Calculated properties

low-density amorphous InGaZnO₄ (5.53 g/cm³), Zn atom (bonded to 4 O; 3.62 Å from the defect) at an O vacancy (charge 0; the missing O was bonded to 1 In, 1 Ga and 2 Zn; nearest metals In at 1.9 Å, Zn at 2.0 Å, Zn at 2.2 Å, Ga at 2.3 Å and Zn at 3.6 Å) by DFT-r2SCAN (remark: such values missed their lab check; a learned potential made the glass) -> zinc-67 quadrupolar coupling C_Q 21.3 MHz, η (EFG) 0.17